DFT results

## Bi₂O₅Ti (space group Cmc2₁, orthorhombic), bands: hse06, direction: fastest, kelvin: 600, field: 100, length: 50, mass: 0.53, alpha: 0.08
ensemble Monte Carlo (on r2SCAN's valleys corrected by HSE06, with an input set by hand) results
remark: with an input chosen by hand
maximum drift velocity of electrons at 600 K: 0.809 10⁷ cm/s
field at which electrons reach 90% of their maximum velocity at 600 K: 630 kV/cm
drift velocity of electrons at 100 kV/cm and 600 K: 0.15 10⁷ cm/s
mean energy of electrons at 100 kV/cm and 600 K: 0.085 eV
mean velocity of electrons over their first 50 nm at 100 kV/cm and 600 K: 0.15 10⁷ cm/s
electron mobility along the field by Monte Carlo at 600 K: 16 cm²/(V s)

## Ba2HgO3 (space group R-3m), bands: hse06, direction: fastest, kelvin: 600, field: 100, length: 50, deformation: 0.5
ensemble Monte Carlo (on r2SCAN's valleys corrected by HSE06, with an input set by hand) results
remark: with an input chosen by hand, still rising where the simulation ends
maximum drift velocity of electrons at 600 K: 0.39 10⁷ cm/s

## Ga₂P₄Sr₃ (space group Pnnm, orthorhombic), bands: hse06, direction: fastest, kelvin: 600, field: 100, length: 50
ensemble Monte Carlo (on r2SCAN's valleys corrected by HSE06) results
remark: still rising where the simulation ends
maximum drift velocity of electrons at 600 K: 1.067 10⁷ cm/s

## beta-Mg3As2 (space group P-3m1)
ensemble Monte Carlo (on r2SCAN's valleys corrected by HSE06) results
remark: with couplings borrowed from higher states
maximum drift velocity of electrons at 600 K: 0.693 10⁷ cm/s
field at which electrons reach 90% of their maximum velocity at 600 K: 130 kV/cm
electron mobility along the field by Monte Carlo at 600 K: 59 cm²/(V s)
mean energy of electrons at 100 kV/cm and 600 K: 0.148 eV
mean velocity of electrons over their first 50 nm at 100 kV/cm and 600 K: 0.51 10⁷ cm/s
drift velocity of electrons at 100 kV/cm and 600 K: 0.52 10⁷ cm/s

## CuInMg₂S₄ (space group I-42m, tetragonal), bands: hse06, direction: fastest, kelvin: 600, field: 100, length: 50, screening: 0.0239
ensemble Monte Carlo (on r2SCAN's valleys corrected by HSE06, with an input set by hand) results
remark: with an input chosen by hand
maximum drift velocity of electrons at 600 K: 1.04 10⁷ cm/s
field at which electrons reach 90% of their maximum velocity at 600 K: 36 kV/cm
field at the electrons' peak velocity at 600 K: 52 kV/cm
fall of the electrons' velocity between the field of its maximum and twice that field at 600 K: 24 %
drift velocity of electrons at 100 kV/cm and 600 K: 0.81 10⁷ cm/s
mean energy of electrons at 100 kV/cm and 600 K: 0.506 eV

## CaAl2Si2-type As₂BaMg₂
ensemble Monte Carlo (on r2SCAN's valleys corrected by HSE06) results
maximum drift velocity of electrons at 600 K: 0.669 10⁷ cm/s
field at which electrons reach 90% of their maximum velocity at 600 K: 120 kV/cm
electron mobility along the field by Monte Carlo at 600 K: 60 cm²/(V s)
mean energy of electrons at 100 kV/cm and 600 K: 0.150 eV
mean velocity of electrons over their first 50 nm at 100 kV/cm and 600 K: 0.53 10⁷ cm/s
drift velocity of electrons at 100 kV/cm and 600 K: 0.53 10⁷ cm/s

## K2GeAs2 (space group Ibam)
ensemble Monte Carlo (on r2SCAN's valleys corrected by HSE06) results
remark: with couplings borrowed from higher states, still rising where the simulation ends
maximum drift velocity of electrons at 600 K: 0.191 10⁷ cm/s